## Hf2MnSi2 (space group No. 12)
DFT-r2SCAN results
maximum local moment m_max: 2.60 Bohr magnetons
magnetisation μ_0M: 0.00 T
absolute value of the spin polarization at E_F: 0.00 %
energy change from FM to the most stable non-FM ordering: -10 meV per magnetic atom

## AsHfTi (space group No. 62)
DFT-r2SCAN results
remark: the magnetic order is undecided
maximum local moment m_max: 0.29 Bohr magnetons
magnetisation μ_0M: 0.00 T
absolute value of the spin polarization at E_F: 0.00 %
energy change from FM to the most stable non-FM ordering: -1 meV per magnetic atom

## MnSi11Y20 (space group No. 38)
DFT (LDA) results
maximum local moment m_max: 1.72 Bohr magnetons
magnetisation μ_0M: 0.00 T
absolute value of the spin polarization at E_F: 0.00 %
energy change from FM to the most stable non-FM ordering: -5 meV per magnetic atom

## CoNi2O24P6Ti3 (space group No. 146)
r2SCAN+U results
remark: the magnetic order is undecided
maximum local moment m_max: 2.60 Bohr magnetons
magnetisation μ_0M: 0.03 T
energy change from FM to the most stable non-FM ordering: -1 meV per magnetic atom

## As32Cd8Ge8In15Pd (space group No. 82)
r2SCAN+rVV10 results
maximum local moment m_max: 0.52 Bohr magnetons
magnetisation μ_0M: 0.00 T
absolute value of the spin polarization at E_F: 0.00 %
energy change from FM to the most stable non-FM ordering: -42 meV per magnetic atom

## Se4VW (space group No. 187)
r2SCAN+rVV10 results
remark: the magnetic order is undecided
maximum local moment m_max: 1.03 Bohr magnetons
magnetisation μ_0M: 0.09 T
absolute value of the spin polarization at E_F: 37 %
energy change from FM to the most stable non-FM ordering: 0.0 meV per magnetic atom

## Fe4MgNb (space group No. 216)
DFT-r2SCAN results
maximum local moment m_max: 2.36 Bohr magnetons
magnetisation μ_0M: 1.03 T
absolute value of the spin polarization at E_F: 41 %

## Ca15Cu16MgO32 (space group I4/mmm)
r2SCAN+U results
maximum local moment m_max: 0.55 Bohr magnetons
magnetisation μ_0M: 0.00 T

## Hf14ZrReO32 (space group P1)
DFT-r2SCAN results
maximum local moment m_max: 1.40 Bohr magnetons
magnetisation μ_0M: 0.06 T

## Co3Fe3Sn2 (space group No. 47)
DFT-r2SCAN results
maximum local moment m_max: 3.10 Bohr magnetons
magnetisation μ_0M: 1.34 T
absolute value of the spin polarization at E_F: 11 %
energy change from FM to the most stable non-FM ordering: 83 meV per magnetic atom

## Hf5Zr3N2 (space group Ibam)
DFT-r2SCAN results
remark: the magnetic order is undecided
maximum local moment m_max: 0.02 Bohr magnetons
magnetisation μ_0M: 0.02 T
absolute value of the spin polarization at E_F: 1 %

## MnO5V2 (space group No. 63)
r2SCANh results
maximum local moment m_max: 4.08 Bohr magnetons
magnetisation μ_0M: 0.00 T
energy change from FM to the most stable non-FM ordering: -11 meV per magnetic atom

## Ca4F10Mn (space group No. 166)
r2SCAN+U results
maximum local moment m_max: 4.36 Bohr magnetons
magnetisation μ_0M: 0.00 T
energy change from FM to the most stable non-FM ordering: -4 meV per magnetic atom

## BiCr8O48Sc7Te8 (space group No. 2)
r2SCAN+U results
maximum local moment m_max: 2.41 Bohr magnetons
magnetisation μ_0M: 0.00 T
energy change from FM to the most stable non-FM ordering: -6 meV per magnetic atom

## GeMn2Ru (space group No. 216)
DFT-r2SCAN results
maximum local moment m_max: 3.52 Bohr magnetons
magnetisation μ_0M: 0.00 T
absolute value of the spin polarization at E_F: 0.00 %
energy change from FM to the most stable non-FM ordering: -113 meV per magnetic atom

## orthorhombic lutetium chromite
DFT-HSE06 results
maximum local moment m_max: 2.41 Bohr magnetons
magnetisation μ_0M: 0.00 T
energy change from FM to the most stable non-FM ordering: -22 meV per magnetic atom
measured: ordered moment 2.5 μB (orthorhombic perovskite, for Cr, neutron diffraction)